- NbW2Se6 (Cm): vdW-DF2 electronic density of states near the Fermi level (within about 0.4 eV) 0.407 states/eV per atom
- Hf2Ti5N7 (R-3m), point defect P(N) (site 4 of 4), 4.76% P-doped: HSE06 electronic density of states near the Fermi level (within about 0.4 eV) 0.297 states/eV per atom